Task: estimate the DFT (LDA) result for tetragonal La2Ni4CuSi3 (P-4m2).
Answer: near-Fermi-level density of states (DOS, window half-width ≈ 0.2 eV) 0.714 states/eV per atom

Q: What does PBEsol+DMFT give for MoMn2Ga (Fm-3m)?
A: The largest long-lived d-shell local moment in the paramagnetic state is 1.681 μ_B, the maximum equal-time d-shell moment is 2.599 μ_B and the quasiparticle mass renormalization is 3.220.

Q: What does DFT-PBEsol give for monoclinic C6H12N2O4Sn (C2/c) (remark: doubtful: it includes the strain energy of another functional's geometry)?
A: The E_form is -0.50 eV/atom.

Q: What does DFT (LDA) give for cubic Ti6ZnGa (Pm-3) (under biaxial strain of +4.5% in the (001) plane, other dimensions fixed)?
A: The near-Fermi-level density of states (DOS, window half-width ≈ 0.2 eV) is 1.061 states/eV per atom.